Calculated properties

Within r²SCAN + Landauer transport, the (50-54) twin boundary of TaN with the WC structure (remark: this method missed its lab check on pure metals' clean boundaries; a lower structure may exist; sensitive to the cell, as the crystal has few channels; may not be converged) is found to have a specific resistance of 82.9 fΩ m², an average electron reflection coefficient of 72.4 % and a Landauer conductance per unit area of 0.008735 ×10¹⁵ S/m².
the fcc Cu(111) / L12 Ni3Si(111) junction (bottom-up layer order, 4:1 surface-cell ratio, up to 1.6% applied strain, close-packed rows parallel) was studied in LAK + Landauer transport (remark: the same calculation in r2SCAN missed its lab check on sharp joins of pure metals; an idealized interface), where its specific resistance equals 6.62 fΩ m², its mean electron reflection probability for incidence from the lower Cu equals 89.5 %, its R̄ (incident from the upper Ni3Si) equals 66.3 % and its Landauer conductance per unit area equals 0.1176 ×10¹⁵ S/m².